First-principles data

double perovskite Ba$_{2}$ScNbO$_{6}$ (space group Fm$\bar{3}$m) / DFT (PBEsol) / lowest optical phonon at the zone centre (negative if imaginary) 85.44 cm⁻¹ / mean electronic relative permittivity 5.252 / long-wavelength refractive index (mean over directions) 2.292 / birefringence (extraordinary less ordinary index) 0.000
triclinic bismuth orthoniobate / DFT (r2SCAN) / lowest optical phonon at the zone centre (negative if imaginary) 48.43 cm⁻¹ / mean electronic relative permittivity 5.740 / long-wavelength refractive index (mean over directions) 2.396
gold carbide (AuC$_{6}$) (space group P6/mmm) / DFT (PBEsol) / lowest optical phonon at the zone centre (negative if imaginary) -56.89 cm⁻¹
silver lead arsenide (AgPbAs) (space group P4$_{2}$/mmc) / DFT (PBEsol) / lowest optical phonon at the zone centre (negative if imaginary) -66.61 cm⁻¹